Calculated properties

The (100) facet of SrPtGe3 (#107) was studied in RPBE, where its adsorption energy of O by RPBE equals -0.70 eV, its adsorption energy of CO by RPBE equals -0.64 eV and its adsorption energy of O less that of CO by RPBE equals -0.06 eV. Within RPBE, ordered PtSe0.5S0.5 (#115) is found to have an adsorption energy of O by RPBE of 1.70 eV. Within RPBE, the (100) facet of Ca2MgPd2 (#71) (slab: large) is found to have an adsorption energy of O by RPBE of -1.90 eV. The (201) facet of CuPdO2 (#131) was studied in RPBE, where its adsorption energy of O by RPBE equals 2.37 eV, its adsorption energy of Cl by RPBE equals -0.55 eV and its adsorption energy of O less that of Cl by RPBE equals 2.92 eV. The (210) facet of CeAuZn (#62) was studied in RPBE, where its adsorption energy of O by RPBE equals -1.99 eV. The (113) surface of LaNi5P3 (Cmcm) (slab: large) was studied in RPBE, where its adsorption energy of O by RPBE equals -0.64 eV. The (0001) facet of Co3Sn2S2 (#166) was studied in RPBE, where its adsorption energy of O by RPBE equals 0.974 eV. Sr3Cu8Sn4 (#186) was studied in RPBE (remark: −0.96 eV and −1.35 eV on other faces), where its adsorption energy of O by RPBE equals -1.57 eV. Within RPBE, the (0001) facet of Sr2Pd7 (#166) is found to have an adsorption energy of O by RPBE of 0.65 eV, an adsorption energy of C by RPBE of 2.30 eV and an adsorption energy of C less that of O by RPBE of 1.651 eV. The (100) facet of Sc5HfC4 (#12) was studied in RPBE, where its adsorption energy of O by RPBE equals -3.38 eV. Within RPBE, the (0001) surface of Fe5Ge (P-3m1) is found to have an adsorption energy of O by RPBE of -0.17 eV, an adsorption energy of C by RPBE of 1.68 eV and an adsorption energy of C less that of O by RPBE of 1.85 eV. Within RPBE, the (001) facet of Zr6Mn7 (#12) is found to have an adsorption energy of O by RPBE of -2.84 eV. Within RPBE, the (0001) facet of Ba2MgCu2 (#166) is found to have an adsorption energy of O by RPBE of -2.13 eV, an adsorption energy of CO by RPBE of -0.67 eV and an adsorption energy of O less that of CO by RPBE of -1.46 eV. Within RPBE, the (112) facet of V2Fe3Pt3 (#47) is found to have an adsorption energy of O by RPBE of -1.154 eV. Within RPBE, the (110) surface of U2IrC2 (I4/mmm) is found to have an adsorption energy of O by RPBE of -1.547 eV. Within RPBE, the (0001) facet of ZrFe3Ge2 (#194) is found to have an adsorption energy of O by RPBE of -2.43 eV, an adsorption energy of C by RPBE of 1.85 eV and an adsorption energy of C less that of O by RPBE of 4.29 eV. The (10-10) facet of kotulskite (PdTe) (#194) was studied in RPBE, where its adsorption energy of O by RPBE equals 1.806 eV, its adsorption energy of OOH by RPBE equals 4.26 eV and its adsorption energy of O less that of OOH by RPBE equals -2.46 eV. The (011) facet of MnP-type PdSi (#62) was studied in RPBE, where its adsorption energy of O by RPBE equals -0.23 eV, its adsorption energy of CO by RPBE equals -0.40 eV and its adsorption energy of O less that of CO by RPBE equals 0.18 eV. Ag7Au2 (P-31m) was studied in RPBE, where its adsorption energy of O by RPBE equals 2.172 eV, its adsorption energy of OOH by RPBE equals 4.12 eV and its adsorption energy of O less that of OOH by RPBE equals -1.95 eV. Within RPBE, the (101) surface of Th2Se3 (Pnma) is found to have an adsorption energy of O by RPBE of -2.751 eV. Within RPBE, the (110) facet of B11 TiCu is found to have an adsorption energy of O by RPBE of -2.22 eV. The (31-1) facet of Sc2Ti2N3 (#12) was studied in RPBE, where its adsorption energy of O by RPBE equals -2.64 eV. The (0001) facet of HfNb2C2 (#166) (slab: large) was studied in RPBE, where its adsorption energy of O by RPBE equals -2.089 eV. The (10-10) facet of Ta5Ge3B (#193) was studied in RPBE, where its adsorption energy of O by RPBE equals -1.80 eV.